DFT results

| Crystal | Space group | System | Functional | Remark | Heat of formation [eV atom⁻¹] |
|---|---|---|---|---|---|
| GaInZnCu4Mn | P4/mmm | - | r2SCAN | doubtful: it includes the strain energy of another functional's geometry | -0.05 |
| TiSn2NbSe8 | P3m1 | - | r2SCAN+D3(BJ) | - | -0.75 |
| Pt8TaZr | Cmmm | - | rMS-RPBEl | doubtful: it includes the strain energy of another functional's geometry | -0.36 |
| MgCdTe2 | Cm | Cm order with 54% unlike pairs | r2SCAN | - | -0.81 |
| Y3Co7Ir2 | R-3m | - | HSE06 | doubtful | -0.27 |
| Pt5PdS12 | C2/m | - | rev-vdW-DF2 | - | -0.45 |
| Y2Zr2Se3S3 | Pm | - | BEEF-vdW | - | -1.67 |
| Mg2InAl2 | P2/m | - | HSE06 | - | -0.02 |
| NiCoCl6 | R3m | - | r2SCAN+rVV10 | doubtful: it includes the strain energy of another functional's geometry | -0.82 |
| RbNiSe2 | C2/c | - | PBEsol | - | -0.56 |
| CuInO | P21/m | - | PBEsol | - | -0.46 |
| iron digermanide | P42/mnm | - | LDA | - | -0.16 |
| RhRuHf6 | I4/mmm | - | MS-PBEl | - | -0.41 |
| Hf3Si2 | P4/mbm | - | PBEsol | - | -0.86 |
| Al5CoRh4 | P4/mmm | - | SevenNet-0 (machine-learned potential) | - | -1.01 |
| Al4CuPd2 | R-3m | - | mBEEF | doubtful: it includes the strain energy of another functional's geometry | -0.74 |